{"formula": "ScTa2Ga4", "sg": "I4/mmm", "xc": "MACE-MPA-0 (machine-learned potential)", "K0 [GPa]": 123}